First-principles data

Compound	Symmetry	System	Method	Remark	Result
α-phase AlF₃(112̄0)	-	reaction Al(HCOO)2* + F* → Al vacancy + AlF(HCOO)2(g) at a top Al atom (originally bonded to 5 F), 1.39 nm² slab cell	ωB97M-V//r2SCAN+rVV10	not checked against measurements	etch product desorption energy 5.89 eV
Ti[N(CH3)2]4 adsorbed on the clean (100) surface of Cu	-	coverage 0.99 × 10¹⁴ cm⁻², molecular state	rev-vdW-DF2	-	shortest interfacial Ti-Cu bond, adsorbate Ti to substrate Cu 2.98 Å
Zn-S bond breaking by H₃PO₄(aq) in ZnS modeled as a Zn(OH)(H₂O)₂-SH cluster	-	3 extra explicit H2O, [etchant] = 1 M, incoming ligand coordinates to the metal first	LC-ωPBE-D3(BJ)/SMD//B3LYP-D4	this method missed its lab check; the metal has fewer neighbors than in many solids, so may react far more easily than its film; the metal may hold too few waters; ωB97M-V's barriers on metals are below measured ones	activation free energy at 25 °C (largest rise from the reactants or any earlier minimum) 58.9 kJ/mol; log10 k (Eyring, per bond, k in s⁻¹, 25 °C, 1 M etchant) 2.5
gas-phase reaction between VOCl₃ and HI yielding the addition product V(OH)Cl₃I	-	-	transition-state theory with Eckart tunneling on r2SCAN-D4//ωB97X-D3(BJ)	not checked against measurements; may be far slower at low pressure	log10 of the high-pressure-limit rate constant (cm³ molecule⁻¹ s⁻¹) at 100 °C -23.6; log10 of the high-pressure-limit rate constant (cm³ molecule⁻¹ s⁻¹) at 200 °C -21.5; log10 of the high-pressure-limit rate constant (cm³ molecule⁻¹ s⁻¹) at 300 °C -20.0; log10 of the high-pressure-limit rate constant (cm³ molecule⁻¹ s⁻¹) at 400 °C -19.0
amorphous Ga-Zn oxide (Ga:Zn = 5:1)	-	O atom (neighbours Ga at 1.81 Å (which has 4 O), Ga at 1.91 Å (3 O), Zn at 1.94 Å (4 O); 3.16 Å from the defect) at an O vacancy (charge 0; the missing O was bonded to 3 Ga; nearest metals Ga at 1.6 Å, Ga at 1.6 Å, Ga at 2.9 Å, Zn at 3.7 Å and Ga at 3.7 Å)	r2SCAN ΔSCF	not checked against measurements; a learned potential made the glass	core-electron binding energy shift ΔCEBE of O 1s from the O mean in the defect-free film -0.70 eV
the reaction AlHF* → AlF* + H* on Al-terminated NiAl(100)	-	-	harmonic transition-state theory on optB88-vdW//rev-vdW-DF2	the same calculation in rev-vdW-DF2 missed its lab check on barriers	decadic logarithm of the forward rate coefficient in s⁻¹ at 200 °C 9.5; decadic logarithm of the forward rate coefficient in s⁻¹ at 300 °C 10.2; decadic logarithm of the forward rate coefficient in s⁻¹ at 400 °C 10.6; log10 of the backward rate constant in site⁻¹ s⁻¹ at 300 °C and unit coverages 7.2
IrSi	Pnma	MnP-type structure, axes b < a < c, in shear on (001) along [010], other stresses relaxed	RPBE	-	τ_true at shear strain γ = 14% 12.1 GPa
C	Fd-3m	Se on C's site, charge -1, spin 1/2, about Cs symmetry, nucleus: C with 4 C at 1.51 to 1.55 Å, 3.78 Å from the atom with the most spin, mean of 2 alike	r2SCAN on HSE06 geometries	this charge is never the stable one; probably depends on the cell's size; in a test radical the isotropic part was over 25% off the all-electron value	isotropic ¹³C hyperfine coupling constant 24.7 MHz; ¹³C anisotropic hyperfine parameter b (A∥ = a + 2b) 1.03 MHz